formula & space group & functional & result \\
\hline
CuRb2ICl3 & Aea2, #41 & r2SCAN+rVV10 shifted to the HSE06 gap & RI at 589 nm (along a) 2.00; index of refraction along b at a wavelength of 589 nm 2.00; refractive index for 589 nm light polarised parallel to the c-axis 2.05 \\
TlS2AtO8 & C2/m, #12 & DFT-HSE06 & calculated band gap 3.90 eV \\
Zn9SrBa2 & R-3m, #166 & DFT-r2SCAN & formation enthalpy -0.18 eV per atom \\
AuHf2P & R-3m, #166 & DFT-r2SCAN & density of states at the Fermi level with spin-orbit coupling 0.40 per eV per atom \\
Al4Ga2Sr & Cmmm, #65 & DFT-r2SCAN & minimum gallium–aluminum bond distance d_min 2.63 Å; shortest Ga–Ga distance 2.63 Å; minimum strontium–gallium bond distance d_min 3.30 Å \\
OsCo2Cr & Cmcm, #63 & DFT-r2SCAN & ⟨q_Bader⟩(Cr) 0.84 e; ⟨q_Bader⟩(Co) -0.07 e; ⟨q_Bader⟩(Os) -0.70 e \\
HfCuAu & I4mm & DFT-r2SCAN & incompressibility 160 GPa \\
MgHfCo2 & Fm-3m & DFT-r2SCAN & real part ε1 of the complex permittivity for 633 nm light 3.2; optical dielectric constant (imaginary part, 633 nm) 20 \\
EuNiGe2 & Cmcm & DFT-r2SCAN & Eu 5d PDOS at EF (states/eV/Eu atom) 0.39; Eu 4f PDOS at EF (states/eV/Eu atom) 0.93; Ni 3d PDOS at EF (states/eV/Ni atom) 0.47; Ge 4s PDOS at EF (states/eV/Ge atom) 0.053; Ge 4p PDOS at EF (states/eV/Ge atom) 0.27 \\
InTa5S8 & C2/m & DFT-r2SCAN & resistivity–mean free path product along the worst axis 81.3 ×10⁻¹⁶ Ω m² \\
RuTbGe & Pnma, #62 & DFT-r2SCAN & real part ε1 of the complex permittivity for 633 nm light 2.6; optical dielectric constant (imaginary part, 633 nm) 17 \\
La8Sn5As & I-4 & DFT-r2SCAN & volume per atom 33.1 Å³ per atom \\
GdRb3F6 & C2, #5 & DFT-r2SCAN & saturation magnetisation μ_0M_s 0.38 T \\
KTeF5 & Pbcm, #57 & DFT-r2SCAN & ⟨q_Bader⟩(K) 0.92 e; ⟨q_Bader⟩(Te) 2.76 e; ⟨q_Bader⟩(F) -0.74 e \\
SnPdGe & F-43m, #216 & DFT-r2SCAN & volume-specific absorption cross-section σ_abs/V of a small sphere in H₂O (400–700 nm) 15 μm²/μm³; volume-specific absorption cross-section σ_abs/V of a small sphere in H₂O (700–1350 nm) 4.8 μm²/μm³ \\
Rh6TiGe & P4/mmm, #123 & DFT-r2SCAN & density of states at the Fermi level 0.55 per eV per atom \\